DFT results

Tantalum at an interstitial site in m-HfO2 (charge +2, spin 1/2, about C1 symmetry) was studied in PBEsol on HSE06 geometries, where its net spin on all the Hf atoms equals 0.25 electrons, its net spin on all the O atoms equals 0.31 electrons and its net spin on all the Ta atoms equals 0.45 electrons.